compound	symmetry	theory	result
NbZnGaAl	Pmmm, orthorhombic	r2SCAN meta-GGA	bulk modulus B 137 GPa
Ca2CuH5	Ama2	r2SCAN+rVV10	ΔEf -0.5 eV per atom